optB88-vdW//rev-vdW-DF2 run on adsorbed SiF₃CH₃ on the Mo–Si-terminated t-MoSi₂(110) surface (t = tetragonal) (remark: the same calculation in rev-vdW-DF2 missed its lab check) finished: adsorption energy (negative if bound) = -0.49 eV, formation energy (against CH4(g), SiH4(g), HF(g) and H2(g)) = -4.51 eV